{"formula": "LaRhZn11", "sg": "No. 2", "case": "point defect V_Zn^{0} (next to 2 La, 1 Rh and 9 Zn), 26-atom cell, chemical potentials of the pure elements", "xc": "r2SCAN", "E_f [eV]": 1.00}